Computed values

With MACE-MPA-0 (machine-learned potential), we obtain for LaY4 (R-3m) a volume of 33 Å³ per atom.
With PET-OMat-S (machine-learned potential), we obtain for Mg8Pt2Bi3 (Cmmm) a shear modulus (Hill average) of 18.62 GPa, a Young's modulus (Hill average) of 49.26 GPa, a Poisson's ratio (Hill average) of 0.323, a longitudinal speed of sound in a polycrystal of 3.349 km/s, a transverse speed of sound in a polycrystal of 1.713 km/s and an elastic Debye temperature of 197.0 K.
With PET-MAD-S 1.6+D3(BJ) (machine-learned potential), we obtain for a (112̄0)-oriented surface of Ta₂BaO₆ (P3̄1m, No. 162) (8.0 Å film) a surface energy of 1.1 J/m².
With r2SCAN+SOC, we obtain for a (1 1 0)-oriented surface of MoVTa₄ (P4/mmm, No. 123) (9.0 Å film) a work function of 4.8 eV.
With vdW-DF3-opt2, we obtain for a (1 0 0)-oriented surface of CuAu (I4₁/amd, No. 141) (11.3 Å film) a work function of 5.0 eV.
Calculations on Co₇FeTi₈ (I4/mmm, No. 139) (close pair) with r2SCAN yield a shortest distance between the two Fe atoms of 2.996 Å.
With r2SCAN, we obtain for a gallium substitutional on indium (site 2 of 2) in Al₃In₂PAs₄ (R3m, No. 160) (1 in 8) a substitution energy of -0.3 eV.
With r2SCAN, we obtain for a neutral boron-site vacancy (site 2 of 6) in B₈N₃P₄As (Pmm2, No. 25) (64-atom cell) a largest shift of a host atom of 0.275 Å.
With HSE06, we obtain for neutral interstitial oxygen in ordered spinel Al₅LiO₈ (56-atom cell) a calculated widest gap near the Fermi level of 6.836 eV and a calculated gap between filled and empty levels of 6.836 eV.
With HSE06, we obtain for a (0 0 1)-oriented surface of VLiSi₂O₆ pyroxene (9.9 Å film) a surface energy of 1.3 J/m².
With PET-OMat-S (machine-learned potential), we obtain for Ag₃Au₃Mg₂ (Immm, No. 71) a volume of 18 Å³ per atom.
With HSE06, we obtain for InGeO3 (P-31m) a calculated smallest direct gap of 3.031 eV.
Calculations on Ga₃Co₄Hf₂ (C2/m, No. 12) with PET-OMat-S (machine-learned potential) yield a shear modulus (Hill average) of 62.77 GPa, a Young's modulus (Hill average) of 164.2 GPa, a Poisson's ratio (Hill average) of 0.308, a longitudinal speed of sound in a polycrystal of 4.654 km/s, a transverse speed of sound in a polycrystal of 2.450 km/s and an elastic Debye temperature of 337.2 K.
Calculations on K2OsBr6 (Fm-3m) with r2SCAN yield a lattice constant a of 10.35 Å. Measurements on it find a = 10.32 Å (K2PtCl6 type (J1_1)).
Calculations on neutral vanadium on the gallium site in Ga₂V₅C₃ (R3̄m, No. 166) (40-atom cell) with r2SCAN+SOC yield a density of states within about 0.4 eV of the Fermi level of 0.547 states/eV per atom.
With HISS+SOC, we obtain for a (0 0 1)-oriented surface of PtRuTa₂ (C2/m, No. 12) (14.5 Å film) (remark: doubtful: it includes the strain energy of another functional's geometry) a surface energy of 2.5 J/m².